Computed values

Calculations on a Zn atom (bonded to 4 O; 3.41 Å from the defect) at interstitial H (charge -1; as a hydroxyl; nearest metals Zn at 2.3 Å, Ga at 2.5 Å, Zn at 2.8 Å, Ga at 2.9 Å and Ga at 3.2 Å) in am-InGaZnO$_{4}$ with r2SCAN meta-GGA (remark: not checked against measurements; a learned potential made the glass; it may ionize in a larger cell; metals trap two of the electrons, and in HSE06 such forms are almost never as stable as charge +1; includes a lasting rearrangement of the glass; without the cell's charged background, about 0.2 eV higher per unit of positive charge; with the core hole its sign may differ) yield a Zn 1s binding energy shift without final-state effects, relative to the Zn average in the defect-free film of -0.03 eV and an initial-state Zn 1s core-level shift (CLS) from the same atom's binding energy in the pristine structure of -0.12 eV.